Compound, Space group, System, Theory, Remark, Result, experiment
rhombohedral Sb₂Se₃, -, "two-dimensional crystal, number of layers: 2", LDA, -, electron affinity 5.07 eV, Sb2Se3 (Pnma): electron affinity = 4.15 eV
orthorhombic ZrO₂, Pca2₁, "(1 0 0) surface, 5.3 Å thick film", rSCAN, doubtful: a label or description may not fit the structure that was computed, IP 7.72 eV, -